Computed values

wurtzite aluminum nitride (#186), Pt atom occupying an Al lattice site (Pt_Al), charge +1, spin 1, about C3v symmetry, nucleus: Al with 4 N at 1.87 to 1.89 Å, 3.18 Å from the atom with the most spin, mean of 6 alike
functional: HSE06
²⁷Al nuclear quadrupole coupling constant (NQCC): -2.62 MHz
quadrupolar asymmetry parameter ηQ: 0.78
spin density integrated over the atom's Voronoi cell: 0.013 electrons
l = 1 component of the spin population in the atom's PAW sphere: 0.001 electrons
d-projected spin magnetization within the atom's PAW sphere: 0.005 electrons

alpha-alumina, Ge–Si complex (Ge_Al–Si_Al), charge -1, spin 1/2, about C3 symmetry, nucleus: Al with 6 O at 1.87 to 2.07 Å, 2.87 Å from the atom with the most spin
functional: r2SCAN on HSE06 geometries
remark: this charge is never the stable one
²⁷Al nuclear quadrupole coupling constant (NQCC): 3.50 MHz
spin density integrated over the atom's Voronoi cell: 0.065 electrons